Calculated properties

Calculations on the reaction [C2H3O2]* + HfCl4 → Cl* + [C2H3O2]HfCl3* at a full inhibitor layer of acetic acid (bound by AcOH + OH* → C2H3O2* + H2O; 4.1 per nm²), less one molecule per cell, on Mo native oxide, modeled as a-MoO3 with 4.1 OH/nm² (1.46 nm² cell) with HSE06-D3(BJ)//r2SCAN+rVV10 (remark: not checked against measurements; a structure isn't fully relaxed; one patch of a glass that a learned potential made; other bonds change too; the reference layer relaxed to a lower form) yield an energy change of reaction from isolated reactants to adsorbed products of -1.26 eV. With r2SCAN with HSE06 band edges, we obtain for As on Si's site in alpha-Si3N4 [P31c] (on the 6c site with 4 N neighbours at a mean 1.74 Å) (remark: a further charge may be stable; this method missed its lab check) a most positive stable charge state of 1 e and a q_min (lowest stable charge state) of -3 e.